According to DFT-PBEsol, Ir3Mo [Pm-3m, No. 221] has an electron-phonon resistivity at 300 K of 14.7 μΩ·cm.